Simulation summary

| Crystal | Symmetry | Case | Method | Remark | Surface energy [J/m2] |
|---|---|---|---|---|---|
| Zr2TiNb2N5 | I4mm | (110) facet, 6.6 Å film | r²SCAN | doubtful: the cell's symmetry or starting geometry may have kept it from a lower structure | 1.45 |
| Hf2ZnC | R-3m | (11-20) facet, 8.1 Å film | SG4 | doubtful: it includes the strain energy of another functional's geometry | 2.53 |
| Nb8Ir | Fmmm | (010) surface, 9.7 Å film | PET-OMAD-S (machine-learned potential) | - | 2.65 |
| Cd3S2Se | Cc | (010) surface, 7.3 Å film | HSE | - | 0.32 |